First-principles data

crystal & space group & case & functional & remark & result \\
\hline
WFePt$_{2}$ & I4/mmm & (100) surface, 5.7 Å thick layer & r²SCAN & - & N(E) within ~0.2 eV of E$_{F}$ 0.644 states/eV per atom; near-E$_{F}$ spin polarization -36.33 %; maximum spin magnetic moment on a single atom 3.199 μ_B \\
HfTiSn & P6$_{3}$/mmc & - & optB88-vdW & - & N(E) within ~0.4 eV of E$_{F}$ 0.865 states/eV per atom \\
PoBiBr & P3m1 & - & PET-MAD-S 1.6+D3(BJ) (machine-learned potential) & - & bulk modulus B$_{0}$ 24 GPa \\
Zr5Sb3P & P63/mcm & - & r²SCAN & - & N(E) within ~0.4 eV of E$_{F}$ 0.541 states/eV per atom \\
La$_{5}$Ag$_{4}$Cu & P4/mmm & - & r2SCAN+rVV10 & - & cell volume per atom 26.5 A^3/atom \\
ZrTiAg & - & (100) film, about 9 Å thick, with Hg for the outermost Ag & LDA & - & net magnetization 0.08 μB per atom \\
Pd$_{7}$Cu$_{2}$ & P-31m & zinc-on-copper substitution, 25% Zn substitution & TASK & - & N(E) within ~0.4 eV of E$_{F}$ 1.055 states/eV per atom \\
CaAuAgIn & F-43m & - & GGA-PBEsol & - & heat of formation -0.46 eV atom⁻¹ \\
MnCo$_{3}$Al$_{2}$ & P4/mmm & mercury-on-aluminum substitution, 1 in every 8 substituted & PBEsol+DMFT & - & highest long-lived on-site d-electron moment in the paramagnetic (PM) phase 3.484 μ_B; highest instantaneous on-site magnetic moment of the d electrons 3.656 μ_B \\
YTi$_{2}$Co$_{3}$ & P4/mmm & (110) surface, 6.3 Å thick layer & GGA-PBEsol & doubtful & N(E) within ~0.2 eV of E$_{F}$ 0.979 states/eV per atom \\
InGaNAs & Pmc2$_{1}$ & (110) surface, 6.6 Å thick layer & HISS+SOC & - & calculated band-gap energy 1.92 eV \\
Ba$_{4}$MgIn & P4/mmm & (110) surface, 9.0 Å thick layer & r2SCAN+SOC & doubtful & N(E) within ~0.2 eV of E$_{F}$ 1.100 states/eV per atom \\
ScSbSe$_{3}$ & R3m & ultrathin sheet, 1-layer slab & rVV10 & doubtful & electron affinity 5.27 eV \\
TaNbCrRu & P4mm & - & r²SCAN & - & heat of formation -0.22 eV atom⁻¹ \\
MoIr & P4/mmm & (110) surface, 5.8 Å thick layer & SCAN+rVV10 & - & surface energy γ 3.86 J m-2 \\
Y2Cu2Ga & C2/c & (100) surface, 9.1 Å film & HSE & - & N(E) within ~0.2 eV of E$_{F}$ 0.668 states/eV per atom \\
WNi$_{2}$Cu & P4/mmm & (110) surface, 5.6 Å thick layer & MS0 & - & work function φ 4.69 eV \\
Pt$_{10}$In$_{5}$Ga & P2/m & - & LDA & doubtful: it includes the strain energy of another functional's geometry & heat of formation -0.45 eV atom⁻¹ \\
Nb$_{2}$CN & Cmc2$_{1}$ & (110) surface, 4.1 Å thick layer & HSE12s & - & N(E) within ~0.2 eV of E$_{F}$ 0.443 states/eV per atom \\
GaAlAs2 & Pm & - & HSE & - & calculated maximum bandgap in the neighbourhood of the Fermi energy 2.022 eV; calculated electronic gap between occupied and empty levels 2.022 eV \\
Nb3Au & Pm-3n & - & vdW-DF-cx & - & N(E) within ~0.4 eV of E$_{F}$ 1.165 states/eV per atom \\
Ru$_{3}$CoNiAl$_{5}$ & P4mm & (110) surface, 8.3 Å thick layer & HSE & - & work function φ 4.81 eV \\
HfPd$_{8}$Al$_{2}$ & Immm & neutral hafnium self-interstitial, 33-site supercell, all Δμ = 0 relative to the elemental phases & TM & doubtful: it includes the strain energy of another functional's geometry & defect formation enthalpy ΔH$_{f}$ -1.82 eV \\
Co$_{3}$Ni$_{3}$Si$_{4}$ & Pmm2 & - & r²SCAN & - & a 3.787 Å; lattice constant b 4.745 Å; lattice parameter c 6.540 Å \\